Computed values

bare Si(100), with buckled dimers (p(2×2)), surface Si atom (bonded to 3 Si, and to F of the adsorbate; 0.5 Å below the adsorbate-free surface's top heavy atom) beside intact adsorbed SiMe3F, coverage 0.85 per nm²; r2SCAN ΔSCF on r2SCAN+rVV10 geometries (remark: its lab check passed, but had no case like this; at best metastable, as a reacted form is lower); BE(Si 2p3/2) relative to E$_{vac}$ of the surface prior to adsorption (single-line experimental calibration) 105.31 eV; Si 2p3/2 relative binding energy (substrate line set to zero) 1.06 eV; initial-state Si 2p3/2 chemical shift referenced to the substrate signal 1.01 eV; final-state relaxation term in BE(Si 2p3/2) − BE(substrate Si 2p3/2) 0.05 eV
α-cristobalite SiO$_{2}$ (101) with silanol number α$_{OH}$ = 4.9 nm⁻² (single silanols), Si atom (in C3H9Si; bonded to 3 C, and to O of the surface) of the adsorbed product of the step O-H* + SiMe3Cl → O-SiMe3* + HCl, surface concentration Γ = 0.61 nm⁻²; HSE06 ΔSCF on r2SCAN+rVV10 geometries (remark: its lab check passed, but had no case like this; the product may have lower forms); BE(Si 2p3/2) relative to E$_{vac}$ of the surface prior to adsorption (single-line experimental calibration) 106.45 eV; Si 2p3/2 relative binding energy (substrate line set to zero) -2.24 eV
clean NiSi(010) (Pnma setting, b the shortest axis), surface Si atom (bonded to 4 Ni and Si, and to B of the adsorbate; 0.1 Å above the adsorbate-free surface's top heavy atom) beside reacted B2H6 (split into B2H5 (on Ni and Si) and H (on Si)), surface concentration Γ = 0.89 nm⁻²; r2SCAN ΔSCF on r2SCAN+rVV10 geometries (remark: its lab check passed, but had no case like this; the thin slab distorts; the surface is metastable, as it has a lower form; other products may be lower); Si 2p3/2 core-level binding energy relative to E$_{F}$ (calibrated against one experimental peak) 99.10 eV; Si 2p3/2 relative binding energy (substrate line set to zero) -0.46 eV; initial-state Si 2p3/2 chemical shift referenced to the substrate signal -0.42 eV; final-state relaxation term in BE(Si 2p3/2) − BE(substrate Si 2p3/2) -0.04 eV
β-Si$_{3}$N$_{4}$(0001) (6.0 NH$_{2}$/nm², 6.0 NH/nm²), Si atom (in Cl4Si2; bonded to Cl and Si, and to 2 N of the surface) of the adsorbed product of the step N-H* + N-Si(SiCl3)Cl2* → (N)2Si(SiCl3)Cl* + HCl (earlier: Si2Cl6 binds at N-H and loses Cl as HCl; SiCl3 = trichlorosilyl), surface concentration Γ = 0.67 nm⁻²; HSE06 ΔSCF on r2SCAN+rVV10 geometries (remark: its lab check passed, but had no case like this; the product may have lower forms); BE(Si 2p3/2) relative to E$_{vac}$ of the surface prior to adsorption (single-line experimental calibration) 105.06 eV; Si 2p3/2 relative binding energy (substrate line set to zero) 0.38 eV